Simulation summary

When InAs (F-43m) with a substitutional calcium concentration of 1.1×10²¹ cm⁻³ (6.25% of the indium sublattice) (periodic neutral dopants, pristine r2SCAN+rVV10 cell) is calculated with r²SCAN (remark: the same calculation in HSE06 missed its lab check), the change from spin-orbit coupling in the optical effective mass (undoped host with as many holes in rigid bands) is 20 %.
We ran r²SCAN on bulk InSb (F-43m) in which 6.25% of the indium sites are occupied by cadmium (impurity density 9.0×10²⁰ cm⁻³) (periodic neutral dopants, pristine r2SCAN+rVV10 cell) (remark: the same calculation in HSE06 missed its lab check) and found that its change from spin-orbit coupling in the optical effective mass (undoped host with as many holes in rigid bands) is 28 %.